First-principles data

Al2PbTe (space group I-42d, No. 122)
functional: HSE06+D3
calculated energy gap: 1.29 eV

CsSbO3 (space group R-3, No. 148)
functional: Boltzmann equation in r2SCAN+rVV10
wave-like tunneling fraction of the lattice thermal conductivity at 300 K from the Boltzmann transport equation with r2SCAN: 5.35 %
r2SCAN+rVV10 anisotropy ratio (max/min) of the lattice thermal conductivity at 300 K: 3.77
r2SCAN BTE phonon thermal conductivity κph in the direction of poorest heat conduction at 300 K: 1.27 W/mK
mode-averaged phonon linewidth normalized by frequency at 300 K in r2SCAN with van der Waals corrections: 1.9 %
orientation-averaged phonon thermal conductivity at 300 K from r²SCAN Boltzmann transport calculations: 3.62 W/mK

Ag2InAlO4 (space group P-3m1, No. 164)
functional: HSE06 hybrid DFT
calculated min. direct gap: 3.06 eV
mass density: 6.80 g cm⁻³
energy above the convex hull of competing phases: 97 meV atom⁻¹

Li2TaNbO6 (space group R3, No. 146)
functional: HSE06 hybrid DFT
calculated min. direct gap: 5.22 eV
mass density: 6.06 g cm⁻³
energy above the convex hull of competing phases: 2 meV atom⁻¹